Calculated properties

r2SCAN run on Al₂Ga₂InP₅ (space group C222) finished: calculated band gap = 1.85 eV
r2SCAN0 run on CZTS (Cu₂ZnSnS₄) (space group I4̄) finished: calculated minimum direct band gap = 2.354 eV
HSE06 run on Sn₄SO₇ (space group R3), +3% shear strain between [0001] and [1-100] finished: calculated minimum direct band gap = 1.698 eV, total energy per atom referenced to zero strain = 3.007 meV/atom, τ = 2.658 GPa
LDA run on Li3AsO4 (space group P-43n) finished: calculated band gap = 4.00 eV
rev-vdW-DF2 run on ZrHfSe₄ (space group P2/m) finished: formation enthalpy = -1.36 eV/atom
r2SCAN run on Pd₅Ru (space group C2/m) finished: shortest Pd–X distance (X in the first shell) = 2.687 Å, longest Pd–X distance (X = first-shell neighbor) = 2.782 Å
HSE06 run on α-copper gallium oxide finished: effective mass of electrons = 0.46 m_e
RPA@r2SCAN run on AlZnZr₂ (space group Pmmm) finished: formation enthalpy = -0.36 eV/atom
mBJ run on Nb₂Mg₃O₈ (space group C2/m), -3% uniaxial strain along [100] finished: threshold energy for strong absorption (10 per micrometer) = 5.333 eV, optical reflectance for 589 nm light = 9.732 %, RI at 589 nm = 1.907, extinction coefficient at 589 nm = 0.000, RI at 193 nm = 2.158, extinction coefficient at 193 nm = 0.997
HSE06 run on CdZn₂Hg₃S₃Se₃ (space group Cm) finished: mean bond length between the Hg site and its 4 nearest neighbours = 2.604 Å
LDA run on IrHf (space group P4/mmm), on the lattice of NbIr finished: near-Fermi-level density of states (DOS, window half-width ≈ 0.2 eV) = 0.794 states/eV per atom, Fermi velocity averaged over the Fermi surface = 6.429 10⁵ m/s, Hill shear modulus = 65.01 GPa, Young's modulus (Voigt–Reuss–Hill average) = 182.8 GPa, elastic stiffness constant C11 = 483.6 GPa, elastic stiffness constant C12 = 175.2 GPa
HSE06+D3 run on C₁₀H₄N₂S₂ (space group P1̄) (remark: doubtful) finished: effective mass of electrons = 2.29 m_e
HSE03+SOC run on ZnNaCs₂F₆ (space group Fm3̄m) finished: calculated band gap = 0.00 eV
HSE06 run on GaAl₃Os₂ (space group C2) finished: calculated band gap = 1.02 eV
r2SCAN run on ZnSr₂Ba₂ (space group I4/mmm), +2.25% uniaxial strain along [100] finished: length of lattice vector c = 27.47 Å, ρ = 3.474 g/cm^3, ⟨d_NN⟩ = 3.801 Å, shortest Zn–X distance (X in the first shell) = 3.542 Å, longest Zn–X distance (X = first-shell neighbor) = 3.542 Å, mean transverse normal strain = -0.620 %
WC run on NaSeO₄ (space group P1̄) finished: calculated minimum direct band gap = 3.334 eV
r2SCAN+D4 run on C₁₈H₁₀Se₂ (space group P2₁/c) finished: cell volume per atom = 10.8 Å^3/atom
rSCAN run on CuPd (space group R3̄m) finished: near-Fermi-level density of states (DOS, window half-width ≈ 0.2 eV) = 0.444 states/eV per atom, Fermi velocity averaged over the Fermi surface = 6.576 10⁵ m/s
WC run on Cu₂Au₈Mn (space group C2/m) finished: near-Fermi-level density of states (DOS, window half-width ≈ 0.4 eV) = 0.307 states/eV per atom, spin polarization near E_F = -7.98 %, largest atomic spin magnetic moment = 4.131 Bohr magnetons
HSE06 run on Cd₂Cu₄Ge₂SeSTe₆ (space group Cm), +1.5% biaxial strain in the (001) plane finished: cell volume per atom = 27.4 Å^3/atom
optB88-vdW run on Mo₂W₂P₅As₃ (space group Cm), at 3 GPa finished: near-Fermi-level density of states (DOS, window half-width ≈ 0.4 eV) = 0.217 states/eV per atom
r2SCAN run on PtNiNb (space group Pma2), on the lattice of NbCuNi finished: near-Fermi-level density of states (DOS, window half-width ≈ 0.4 eV) = 1.053 states/eV per atom
BEEF-vdW run on Sb₄S₃ (space group R3̄m) finished: formation enthalpy = -0.18 eV/atom
LDA run on C₄H₈N₁₀O₈ (space group P1̄) (remark: doubtful) finished: direction-averaged hole mass m_h (harmonic mean) = 7.264 m_e
rVV10 run on C₃₄H₂₄Te₂ (space group C2/c) finished: calculated minimum direct band gap = 0.512 eV
PBEsol run on CaBAsO₅ (space group P3₁21) finished: cell volume per atom = 11.5 Å^3/atom
r2SCAN+rVV10 run on C₄H₉N₇ (space group P2₁/m), at 2 GPa (remark: doubtful) finished: effective mass of electrons = 2.96 m_e
MACE-MPA-0 (machine-learned potential) run on CuY₄SeS₂ (space group P2/m) finished: Hill shear modulus = 42.44 GPa, Young's modulus (Voigt–Reuss–Hill average) = 106.5 GPa, Poisson's ratio (Voigt–Reuss–Hill average) = 0.255, longitudinal sound velocity v_l (polycrystalline) = 5.000 km s⁻¹, isotropic aggregate V_S = 2.866 km s⁻¹, elastic Debye temperature θ_D = 335.3 K
PBEsol run on NbAu₃Te₄ (space group P4̄2m) finished: ΔE vs. P4̄3m order = 179.0 meV/atom
evGW@r2SCAN run on WCaSe₄ (space group I4₁/a) finished: calculated minimum direct band gap = 1.791 eV, median ħω of optical transitions = 4.731 eV
r2SCAN run on Ni₂CeP₂ (space group I4/mmm), +1.6% biaxial strain in the (100) plane (remark: doubtful) finished: length of lattice vector c = 9.476 Å, longest P–X distance (X = first-shell neighbor) = 2.416 Å
optPBE-vdW run on LaAu2InO4 (space group C2/m) finished: formation enthalpy = -1.72 eV/atom